InAlSeTe (P3m1) (+0.8% biaxial strain in the (0001) plane) was studied in HSE06@PBE, where its calculated electronic band gap equals 1.00 eV.
Within SevenNet-l3i5 (machine-learned potential), GaAl<sub>5</sub>N<sub>6</sub> (P31m) (-2% isotropic strain within the (11-20) plane) is found to have a total energy per atom referenced to zero strain of 10.40 meV atom⁻¹ and a mean in-plane stress (negative in compression) of -7.832 GPa.
anti-K2NiF4-type Ca<sub>4</sub>P<sub>2</sub>O (under +1.12% shear between [001] and [110]) was studied in PET-OMat-S (machine-learned potential), where its total energy per atom referenced to zero strain equals 0.373 meV atom⁻¹ and its shear stress equals 0.473 GPa.
Within PBEsol, V<sub>2</sub>CN (P4/mmm) is found to have a cell volume per atom of 8.6 A^3/atom.
PtAuSi<sub>2</sub> (P2<sub>1</sub>/m) was studied in PBE, where its mean density of states in a window of roughly ±0.2 eV centred on E<sub>F</sub> equals 0.308 states/eV per atom.
TaZrSi<sub>2</sub> (R-3m) (+2% isotropic strain within the (0001) plane) was studied in WC (remark: doubtful), where its average band velocity magnitude at E<sub>F</sub> equals 5.399 10⁵ m/s.
ordered Ga<sub>0.5</sub>Al<sub>0.5</sub>N (R3m) (+1% isotropic strain within the (11-20) plane) was studied in PET-MAD-S 1.6 (machine-learned potential), where its cell volume per atom equals 11.1 A^3/atom.
Within MACE-MPA-0 (machine-learned potential), GeSi<sub>13</sub> (Cm) is found to have an isotropic shear modulus μ (Hill approximation) of 48.35 GPa, a Young's modulus (Voigt–Reuss–Hill average) of 121.9 GPa, a polycrystalline Poisson's ratio ν (Hill average) of 0.261, a H<sub>V</sub> (empirical estimate) of 7.301 GPa, a polycrystalline longitudinal sound velocity of 7.706 km/s and a transverse acoustic velocity v<sub>T</sub> in polycrystalline form of 4.382 km/s.